[rev-vdW-DF2] silicon (111) surface terminated with one CH3 group per outermost atom, band of the Si-C stretch of CH3 bonded to Si (mixed with the motion of the slab's own bonds; 9 modes per cell), lateral cell size 1.2 nm²: bond length averaged over the stretching bonds = 1.917 Å
[r²SCAN+rVV10] bare AlN(10-10), band of the symmetric C-H stretch of CH3 bonded to N (2 modes per cell) at the reacting site after the step SiMe3(NMe2) → SiMe3* + NMe2*, lateral cell size 0.9 nm² (remark: the product may have lower forms): bond length averaged over the stretching bonds = 1.104 Å, axial component of the bond's Cartesian interatomic force constant = 26.5 eV/Å²
[rev-vdW-DF2] SiO2 (amorphous, surface OH: 4.1 nm⁻²), band of the Si-O stretch of OH bonded to Si (mixed with the bend of OH bonded to Si; motion of the slab's own bonds; the higher in wavenumber of 2 such; one mode per cell) at the reacting site after the step O-H* + SiH3(NiPr2) → O-SiH3* + HNiPr2, lateral cell size 1.5 nm² (remark: one small patch, and a learned potential made the glass; the product may have lower forms): bond length averaged over the stretching bonds = 1.604 Å
[PBEsol] diamond C(111):H surface (one H per top-layer C), band of the C-H stretch of CH bonded to three C (5 modes per cell) at the reacting site before the step C-H* + MoO2Cl2 → C-MoO2Cl* + HCl, lateral cell size 0.9 nm²: bond length averaged over the stretching bonds = 1.116 Å
[r²SCAN+rVV10] otherwise hydrogen-covered germanium (110) face, band of the Ge-H stretch of GeH bonded to three Ge (2 modes per cell) at the reacting site after the step SiH4(g) → SiH3* + H* (at two bonded surface atoms (bare Ge and bare Ge)), lateral cell size 1.4 nm² (remark: the product may have lower forms): bond length averaged over the stretching bonds = 1.545 Å, axial component of the bond's Cartesian interatomic force constant = 14.7 eV/Å²
[rev-vdW-DF2] GaN(10-10), with one NH2 on each top Ga and one H on each top N, band of the symmetric N-H stretch of weakly hydrogen-bonded NH2 bonded to Ga (6 modes per cell), 1.0 nm² cell: bond length averaged over the stretching bonds = 1.029 Å
[r²SCAN+rVV10] bare Ru(0001), band of the Mo-O stretch of O bonded to Mo and Ru (one mode per cell) at the reacting site after the step MoOCl4 → MoOCl3* + Cl*, 1.0 nm² cell (remark: the product may have lower forms): bond length averaged over the stretching bonds = 1.775 Å, axial component of the bond's Cartesian interatomic force constant = 27.2 eV/Å²
[r²SCAN+rVV10] OH-terminated α-Al2O3(0001) with 15.3 bridging OH nm⁻², band of the O-H stretch of OH bonded to two Al (the lower in wavenumber of 2 such; one mode per cell) at the reacting site after the step O-H* + O-HfCl3* → (O)2HfCl2* + HCl (earlier: HfCl4 binds at O-H and loses Cl as HCl), lateral cell size 1.4 nm² (remark: the product may have lower forms): bond length averaged over the stretching bonds = 0.963 Å, axial component of the bond's Cartesian interatomic force constant = 48.8 eV/Å²
[HSE06-D3(BJ)] NH2/NH-terminated β-Si3N4(0001) (6.0 NH2 nm⁻², 6.0 NH nm⁻²), band of the antisymmetric Si-C stretch of CH3 bonded to Si (mixed with the rock of CH3 bonded to Si; skeletal bend at Si bonded to two C, Cl and N; one mode per cell) at the reacting site after the step N-H* + SiMe3Cl → N-SiMe2Cl* + CH4, lateral cell size 1.5 nm² (remark: the product may have lower forms): bond length averaged over the stretching bonds = 1.858 Å
[r²SCAN+rVV10] OH-functionalized 4H-SiC(0001) with one group per top-layer Si atom, band of the O-H stretch of weakly hydrogen-bonded OH bonded to Si (one mode per cell) at the reacting site after the step O-H* + SiMe3(NMe2) → O-SiMe3* + HNMe2, lateral cell size 1.0 nm² (remark: an idealized termination; the product may have lower forms): bond length averaged over the stretching bonds = 0.968 Å, axial component of the bond's Cartesian interatomic force constant = 46.3 eV/Å², H···O H-bond distance = 2.27 Å
[rev-vdW-DF2] hydroxylated monoclinic HfO2(001) slab carrying 7.6 bridging OH groups per square nanometer, band of the Hf-Cl stretch of Cl bonded to two Hf (mixed with the skeletal bend at Hf bonded to Cl and six O; one mode per cell) at the reacting site after the step O-H* + HfCl4 → O-HfCl3* + HCl, lateral cell size 1.1 nm² (remark: the product may have lower forms): bond length averaged over the stretching bonds = 2.429 Å